Simulation summary

- La2YCl9 (P63): DFT (r2SCAN) density 3.03 g/cc, formation energy with respect to competing phases 79 meV/atom, cohesive energy per atom 4.63 eV/atom
- BaSr3Mn4O12 (P-6m2): r²SCAN+U density 5.64 g/cc, formation energy with respect to competing phases 15 meV/atom